{"compound": "Ga6Se3TeS2", "system": "sheet", "method": "MACE-MPA-0+D3(BJ) (machine-learned potential)", "remark": "doubtful: the cell and its end members may not have kept one structure", "ΔE_mix vs. isostructural 2D Ga2SeS and 2D Ga2SeTe [meV/atom]": -7.604}